[PBEsol on rescaled r2SCAN geometries] cubic RuTi (Pm-3m), V_Ti–C complex (remark: not checked against measurements): log10 of the vacancy concentration per host atom required to trap 50% of the C at 100 °C = -7.3, log10 of the vacancy concentration per host atom required to trap 50% of the C at 400 °C = -4.5, log10 of the vacancy concentration per host atom required to trap 50% of the C at 800 °C = -3.2
[PBEsol on rescaled r2SCAN geometries] cubic Mo3Al (Pm-3n), V_Mo–C complex (remark: not checked against measurements): log10 of the vacancy concentration per host atom required to trap 50% of the C at 100 °C = -25.8, log10 of the vacancy concentration per host atom required to trap 50% of the C at 400 °C = -14.6, log10 of the vacancy concentration per host atom required to trap 50% of the C at 800 °C = -9.5
[r2SCAN meta-GGA] NbN (P-6m2), C trapped at a vacancy of N (remark: not checked against measurements): log10 of the vacancy concentration per host atom required to trap 50% of the C at 100 °C = -108.5, log10 of the vacancy concentration per host atom required to trap 50% of the C at 400 °C = -60.0, log10 of the vacancy concentration per host atom required to trap 50% of the C at 800 °C = -37.5
[r2SCAN+rVV10 on rescaled r2SCAN geometries] orthorhombic zirconium disilicide (ZrSi2) (Cmcm), V_Si–C complex, energetically most favorable Si site (remark: not checked against measurements): log10 of the vacancy concentration per host atom required to trap 50% of the C at 100 °C = -23.9, log10 of the vacancy concentration per host atom required to trap 50% of the C at 400 °C = -13.8, log10 of the vacancy concentration per host atom required to trap 50% of the C at 800 °C = -9.0
[PBEsol on rescaled r2SCAN geometries] cubic platinum dialuminide (PtAl2) (Fm-3m), V_Al–C complex (remark: not checked against measurements; the lowest interstitial has a host atom off its site, which may take a high barrier to reach; in the undisturbed crystal it would dissolve less, bind to vacancies more strongly and perhaps move faster): log10 of the vacancy concentration per host atom required to trap 50% of the C at 100 °C = -7.0, log10 of the vacancy concentration per host atom required to trap 50% of the C at 400 °C = -3.7, log10 of the vacancy concentration per host atom required to trap 50% of the C at 800 °C = -2.2